Computed values

| Compound | Symmetry | Functional | Result |
|---|---|---|---|
| ordered InP0.4As0.2Sb0.4 | #119 | PET-OMAD-S+D3(BJ) (machine-learned potential) | elastic constant C44 30.61 GPa; Poisson's ratio (Hill average) 0.328; Vickers hardness (empirical estimate) 3.297 GPa; longitudinal speed of sound in a polycrystal 3.916 km/s; transverse speed of sound in a polycrystal 1.980 km/s; elastic Debye temperature 216.5 K |
| HfZrFe4 | P-3m1 | MACE-MPA-0 (machine-learned potential) | elastic constant C44 52.22 GPa; Poisson's ratio (Hill average) 0.334; longitudinal speed of sound in a polycrystal 4.992 km/s; transverse speed of sound in a polycrystal 2.490 km/s; elastic Debye temperature 341.3 K |
| Pd3Cd | Pm-3m | DFT-r2SCAN | elastic constant C44 62.51 GPa; Poisson's ratio (Hill average) 0.389; longitudinal speed of sound in a polycrystal 4.250 km/s; transverse speed of sound in a polycrystal 1.809 km/s; elastic Debye temperature 241.8 K |
| MgCoSn | #129 | PET-OMat-S (machine-learned potential) | elastic constant C44 19.49 GPa; Poisson's ratio (Hill average) 0.306 |
| Mg3LiHg2 | P4/mmm | PET-OMat-S (machine-learned potential) | elastic constant C44 23.46 GPa; Poisson's ratio (Hill average) 0.318; longitudinal speed of sound in a polycrystal 2.996 km/s; transverse speed of sound in a polycrystal 1.547 km/s; elastic Debye temperature 187.6 K |
| Ba7Sb3N2 | #139 | PET-MAD-S 1.6 (machine-learned potential) | elastic constant C44 18.39 GPa; Poisson's ratio (Hill average) 0.286; longitudinal speed of sound in a polycrystal 3.413 km/s; transverse speed of sound in a polycrystal 1.867 km/s; elastic Debye temperature 189.1 K |
| YLuAl2O6 | #164 | MACE-MPA-0 (machine-learned potential) | elastic constant C44 138.6 GPa; Poisson's ratio (Hill average) 0.288; longitudinal speed of sound in a polycrystal 6.973 km/s; transverse speed of sound in a polycrystal 3.803 km/s; elastic Debye temperature 555.9 K |
| HfPd8 | I4/mmm | PET-OMat-S (machine-learned potential) | elastic constant C44 81.56 GPa; Poisson's ratio (Hill average) 0.345; longitudinal speed of sound in a polycrystal 4.428 km/s; transverse speed of sound in a polycrystal 2.155 km/s; elastic Debye temperature 288.0 K |
| Sn5SiGe6 | #156 | GFN1-xTB (tight binding) | elastic constant C44 20.97 GPa; Poisson's ratio (Hill average) 0.339; Vickers hardness (empirical estimate) 3.383 GPa; longitudinal speed of sound in a polycrystal 4.154 km/s; transverse speed of sound in a polycrystal 2.048 km/s; elastic Debye temperature 227.1 K |
| Li4WO5 | I4 | DFT-HSE06 | elastic constant C44 93.99 GPa; Poisson's ratio (Hill average) 0.179; longitudinal speed of sound in a polycrystal 4.967 km/s; transverse speed of sound in a polycrystal 3.107 km/s; elastic Debye temperature 491.3 K |
| InAl5As3Bi3 | #156 | DFT-r2SCAN | elastic constant C44 27.10 GPa; Poisson's ratio (Hill average) 0.264; longitudinal speed of sound in a polycrystal 4.172 km/s; transverse speed of sound in a polycrystal 2.364 km/s; elastic Debye temperature 257.0 K |
| titanyl fluoride | #123 | MACE-MPA-0 (machine-learned potential) | elastic constant C44 48.92 GPa; Poisson's ratio (Hill average) 0.261; longitudinal speed of sound in a polycrystal 8.951 km/s; transverse speed of sound in a polycrystal 5.093 km/s; elastic Debye temperature 690.9 K |